Simulation summary

formula  symmetry  method  HSE06 band gap including spin–orbit coupling [eV]  HSE06 topologically non-trivial gap [eV]
monoclinic TaSeS2  P21/m  HSE06 with spin-orbit coupling  0.00  0.00